Simulation summary

Calculations on Cr3Si-type trimolybdenum silicide with LDA yield a density of states within about 0.4 eV of the Fermi energy of 0.477 states/eV per atom. Calculations on In substituting for Mg (InMg) (site 3 of 3) in Mg-Zr-Pt compound Mg2ZrPt3 (space group P-3m1, trigonal) (1 in 12) with vdW-DF2 yield a density of states within about 0.4 eV of the Fermi energy of 0.492 states/eV per atom. With PBEsol, we obtain for Si substituting for C in MgSc2CSb (space group P2/m) (1 in 6) a density of states within about 0.4 eV of the Fermi energy of 0.513 states/eV per atom. Calculations on MgScS2 (magnesium scandium sulfide) (space group R-3m, rhombohedral) with HSE06 yield a density of states within about 0.4 eV of the Fermi energy of 0.342 states/eV per atom. With PBEsol, we obtain for a neutral Si-on-Ge antisite (SiGe) (site 2 of 2) in Ge2Si3C3 (space group Pm, monoclinic) (32-atom cell) a density of states within about 0.4 eV of the Fermi energy of 0.156 states/eV per atom. Calculations on F substituting for C (FC) (next to 2 Hf, 1 Mo and 3 Zr) in HfZr2MoC4 (hafnium zirconium molybdenum carbide) (space group P-1, triclinic) (1 in 16) with r2SCAN yield a density of states within about 0.4 eV of the Fermi energy of 0.277 states/eV per atom. Calculations on a neutral vacancy on the Ca sublattice (VCa) (site 2 of 4) in Ca-Rh-Pt compound Ca6RhPt (space group Amm2, orthorhombic) (24-atom cell) with r2SCAN+SOC yield a density of states within about 0.4 eV of the Fermi energy of 0.559 states/eV per atom. Calculations on Zn substituting for Co in Y5Co2Pt (space group Fmmm) (1 in 8) with optPBE-vdW yield a density of states within about 0.4 eV of the Fermi energy of 1.016 states/eV per atom. Calculations on Ge substituting for Te (next to 1 Ti and 2 Zr) in ZrTiTe4 (space group P2/m) (1 in 16) with r2SCAN+D3(BJ) yield a density of states within about 0.4 eV of the Fermi energy of 0.383 states/eV per atom. With HSE06+D3(BJ), we obtain for VSnS3Te (space group P3m1, trigonal) a density of states within about 0.4 eV of the Fermi energy of 0.164 states/eV per atom, a spin polarisation near the Fermi level of 49.53 % and a largest single-site spin moment (m_max) of 1.701 μB. With HSE06, we obtain for the Ta-Cu-Al compound TaCu2Al (space group P4mm, tetragonal) a density of states within about 0.4 eV of the Fermi energy of 0.288 states/eV per atom. With PBEsol+D3(BJ), we obtain for AlB3P2As2 (space group P3m1) a density of states within about 0.4 eV of the Fermi energy of 0.153 states/eV per atom.